Calculated properties

Compound & Space group & System & Theory & Remark & Result \\
\hline
hydrogen–tin neutral-atom pair in isolation & - & lowest-energy state found, ratio of the interatomic potential to the unscreened nuclear repulsion & scalar-relativistic r²SCAN & not checked against measurements & φ(r = 1.2 Å) 0.00288; φ(r = 1.3 Å) -0.000272; φ(r = 1.4 Å) -0.00261 \\
OH-covered SiO$_{2}$ (101) surface (α-cristobalite model) with 4.9 (Si-O)3Si-OH groups per nm² & - & etch step (*O)2SiF2 + H(g) → (*O)SiHF2 + *O• (H• breaking the Si-O back bond, from the Si side; once the site has reacted with 1 HF), 1.63 nm² supercell & rev-vdW-DF2//r²SCAN+rVV10 & r2SCAN+rVV10 missed its lab check on barriers; semilocal DFT tends to lower or remove radicals' barriers & energy barrier from the adsorbed state 1.82 eV; transition-state energy relative to the separated reactants 1.75 eV; reverse barrier 0.21 eV; highest overall barrier between any state and a later state on the energy profile 1.82 eV \\
model native oxide of Mo: a-MoO$_{3}$, 4.1 OH nm⁻² & - & reaction O-H* + MoO2Cl2 → O-MoO2Cl* + HCl at a full inhibitor layer of (dimethylamino)trimethylsilane (bound by SiMe3(NMe2) + H* → SiC3H9* + C2H7N; 2.7 per nm²), surface cell area 1.46 nm² & optB88-vdW//r²SCAN+rVV10 & not checked against measurements; a surface atom is drawn up, over an unknown barrier; from a constrained structure, not a true saddle; one patch of a glass that a learned potential made; the products lie above the transition state & transition-state energy relative to the separated reactants -0.18 eV; inhibitor-induced shift in transition-state energy (inhibited minus uninhibited surface, each at its best site) -0.18 eV \\
gas-phase dissociative ionization e⁻ + nPrSH → CH3CH2CH2S + H⁺ + 2 e⁻ & - & parent molecule: 1-propanethiol & ωB97M-V//ωB97X-D3(BJ) & not checked against measurements & thermodynamic threshold energy at 0 K 17.12 eV \\
reactant complex of the gas-phase protolysis MoOCl4 + (CH3)3CNH2 → MoO((CH3)3CNH)Cl3 + HCl & - & spin singlet & ωB97X-D3(BJ) & - & ΔS(298 K, 1 bar) relative to separated reactants -178.1 J/(mol K); total Hirshfeld charge of the reactant 1 fragment -0.12 e \\
non-polar orthorhombic (Pbcn) Hf$_{0.5}$Zr$_{0.5}$O$_{2}$ with Ge on 3.12% of the cation sites and uncompensated vacancies on 1.56% of the O sites & - & stress-free, Zr$_{16}$Hf$_{15}$GeO$_{63}$ SQS supercell, one configuration & HSE06 on r²SCAN+rVV10 geometries & not checked against measurements & highest occupied level relative to that of the polar Pca2_1 phase, aligned at the anions 0.13 eV; CBM relative to the polar Pca21 phase's CBM, anion-aligned 0.00 eV \\
monoclinic HfO$_{2}$ & P2$_{1}$/c, No. 14 & N at an interstitial site (N$_\text{i}$), spin state with total moment 1 μB for defect charge -2 and 0 μB for defect charge -3 & HSE06 & one charge is never the lowest (negative U); the same atoms are lower as another defect; the host also self-traps holes; such energies were too low in their lab check & E$_{em}$ for hole capture at q = -3 (vertical, if radiative) 1.28 eV; vertical optical ionization energy, hole to the valence band, initial charge state -2 4.92 eV \\
2×1-reconstructed Si(100) slab with both atoms of every dimer singly H-terminated & - & F atom (in C5H3F6O2; bonded to C; one of 6 alike) of reacted hexafluoroacetylacetone (enol) (turned into C5H3F6O2 (with H from the slab, on Si)), adsorbed at a surface density of 0.85 × 10¹⁴ per cm² & PBEsol ΔSCF on r²SCAN+rVV10 geometries & not checked against measurements; other products may be lower & F 1s CLS w.r.t. the C-bound F site of gas-phase H(hfac) (heavy-neighbour distance 1.34 Å) -1.86 eV \\
CH$_{3}$ adlayer/β-Mo$_{2}$N(001) (Mo/N-terminated) & - & supercell area of 1.08 nm² & rev-vdW-DF2 & - & WF at 0.9 per nm² 4.05 eV; layer-averaged Bader charge of the adsorbates at a surface density of 0.9 nm⁻² -0.45 e; WF at 2.8 per nm² 3.96 eV; layer-averaged Bader charge of the adsorbates at a surface density of 2.8 nm⁻² -0.45 e; WF at 4.6 per nm² 3.77 eV; layer-averaged Bader charge of the adsorbates at a surface density of 4.6 nm⁻² -0.45 e \\
F_O in a-InGaZnO$_{4}$ & - & charge -1, as a fluoride ion, with two electrons trapped near it, with F bonded to Ga at 2.02 Å, Zn at 2.08 Å, Zn at 2.13 Å & r²SCAN & a learned potential made the glass; the ion has left its site, so it's more like an interstitial near a neutral vacancy & largest harmonic vibrational wavenumber with only the defect atoms free to move 397 cm-1; q$_{Bader}$ of that F -0.81 e \\
bare TiN(100) slab & - & reaction RuO4 → RuO3* + O* at a full inhibitor layer of CF3COOH (bound by CF3COOH → C2O2F3* + ½ H2; 5.6 per nm²), less one molecule per cell,, surface cell area 1.78 nm² & rev-vdW-DF2//r²SCAN+rVV10 & not checked against measurements & transition-state energy relative to the separated reactants -2.35 eV; reaction barrier from the adsorbed state 0.99 eV; inhibitor-induced shift in transition-state energy (inhibited minus uninhibited surface, each at its best site) 3.27 eV; ΔE$_{rxn}$ (separated reactants → adsorbed products) -2.58 eV \\
adsorbate-free Mo (110) facet & - & surface Mo atom (bonded to 10 Mo, and to Si of the adsorbate; level with the adsorbate-free surface's top heavy atom; one of 2 alike) beside the adsorbed product of the step SiMe3* → SiMe2* + Me* (earlier: SiMe3(NMe2) dissociates at its bond to NMe2), adsorbed at a surface density of 0.89 × 10¹⁴ per cm² & RPBE ΔSCF on r²SCAN+rVV10 geometries & its lab check passed, but had no case like this; the product may have lower forms & binding energy of the Mo 3d5/2 photoemission line (zero at the Fermi level, calibrated using one measured line) 227.62 eV; Mo 3d5/2 BE shift from the substrate signal -0.28 eV \\
bare (0001) face of ruthenium & - & reaction Hf(NMe2)4 → Hf(NMe2)3* + NMe2* (Hf(NMe2)4 = tetrakis(dimethylamido)hafnium) at a full inhibitor layer of diethyl sulfide (bound by Et2S → C2H5S* + C2H5*; 2.5 per nm²), less one molecule per cell,, 1.57 nm² slab cell, gas phase at 10 Pa & transition-state theory on r²SCAN+rVV10 & not checked against measurements; the inhibitors move aside, over an unknown barrier; the top may be a constrained point on the way into the layer; with estimated vibrations & log10 of the forward prefactor in s⁻¹ at 250 °C, with the adsorbed state as the initial state 8.6; log10 of the rate constant from the adsorbed state in s⁻¹ at 250 °C 5.9 \\
O in-diffusion at Al/Sc-terminated Al$_{3}$Sc(111) & - & 9 O adatoms per cell (10.3 per nm²), the least tightly bound one going from its lowest-energy absorbed state up to 2.15 Å deep to the lowest-energy one 2.15–4.3 Å deep, the rest staying on the surface & rev-vdW-DF2 & not checked against measurements; the layer reconstructs the surface, and other reconstructions may be lower & overall energy barrier without zero-point correction 1.86 eV; zero-point energy correction to the barrier -0.04 eV; attempt frequency at 300 °C 1e+13 s⁻¹ \\
tetragonal Zr$_{5}$Te$_{4}$ & I4/m, No. 87 & structure optimized with r2SCAN & HSE06 + Boltzmann transport with a constant mean free path & the same calculation in r2SCAN missed its lab check & apparent carrier density 1/(e·abs(⟨R$_{H}$⟩)) at 295 K 4.75 ×10²² cm⁻³; Hall-effect mobility at 295 K per nm of carrier mean free path 0.525 cm²/(V s) \\
Hf$_{0.5}$Zr$_{0.5}$O$_{2}$ in the tetragonal P42/nmc structure with Mg replacing 3.12% of the cations, charge-balanced by vacancies on 1.56% of the O sites & - & Zr$_{16}$Hf$_{15}$MgO$_{63}$ SQS supercell, one configuration, matched to the polar phase's (111) plane at +3% biaxial strain, own lowest-energy orientation & GGA-PBEsol & not checked against measurements; the tetragonal cell is distorted, and is tetragonal only on average & calculated bandgap energy (counting any defect levels) 3.94 eV \\